First-principles data

bare Al(111) surface, ordered monolayer of the phosphonic acid C10H6F17O3P (R-PO(OH)2 → RPO3* + H2, R = 1H,1H,2H,2H-perfluorodecyl), 3.63 molecules/nm², 1 per cell by r2SCAN+rVV10 on rev-vdW-DF2 geometries (remark: not checked against measurements; a thicker slab binds a little more weakly) → reaction energy per molecule relative to the uncoated surface and gas-phase molecules (negative = favorable) -4.19 eV
clean α-Al$_{2}$O$_{3}$(1$\bar{1}$02) surface, ordered monolayer of the alcohol C4H10O (R-OH → RO* + H*, R = butyl, H* on a surface anion), 4.11 molecules/nm², 1 per cell by BEEF-vdW on rev-vdW-DF2 geometries (remark: not checked against measurements) → reaction energy per molecule relative to the uncoated surface and gas-phase molecules (negative = favorable) -1.69 eV
bare Rh(111) surface, ordered monolayer of the amine C4H11N (R-NH2 → RNH2*, R = butyl), 4.02 molecules/nm², 1 per cell by r2SCAN+rVV10 on rev-vdW-DF2 geometries (remark: not checked against measurements) → reaction energy per molecule relative to the uncoated surface and gas-phase molecules (negative = favorable) -1.51 eV, work function of the bare surface 5.24 eV
bare monoclinic ZrO2(-111), ordered monolayer of the carboxylic acid C12H22O2 (R-COOH → RCOO* + H*, R = undec-10-enyl, H* on a surface anion), 2.25 molecules per nm², 1 per cell by optB88-vdW on rev-vdW-DF2 geometries (remark: not checked against measurements) → reaction energy per molecule relative to the uncoated surface and gas-phase molecules (negative = favorable) -3.53 eV
bare Ag(111) surface, ordered monolayer of the sulfonic acid C8H18O3S (R-SO3H → RSO3* + ½ H2, R = octyl), 3.47 molecules/nm², 1 per cell by rev-vdW-DF2 (remark: not checked against measurements) → reaction energy per molecule relative to the uncoated surface and gas-phase molecules (negative = favorable) -1.33 eV, SAM formation energy per area vs the unfunctionalized surface and gas-phase precursor (favorable when negative) -4.6 eV/nm², work function of the bare surface 4.81 eV
bare tetragonal SrTiO3(001), SrO-ended, ordered monolayer of the thiol C10H5F17S (R-SH → RS* + H*, R = 1H,1H,2H,2H-perfluorodecyl, H* on a surface anion), 3.3 molecules/nm², 1 per cell by rev-vdW-DF2 (remark: not checked against measurements) → reaction energy per molecule relative to the uncoated surface and gas-phase molecules (negative = favorable) -1.90 eV, SAM formation energy per area vs the unfunctionalized surface and gas-phase precursor (favorable when negative) -6.3 eV/nm²
bare Ir(111) surface, ordered monolayer of the carboxylic acid C13H26O2 (R-COOH → RCOO* + ½ H2, R = dodecyl), 4.49 molecules/nm², 2 per cell by BEEF-vdW on rev-vdW-DF2 geometries (remark: not checked against measurements; a thicker slab probably binds a little more strongly) → reaction energy per molecule relative to the uncoated surface and gas-phase molecules (negative = favorable) -1.21 eV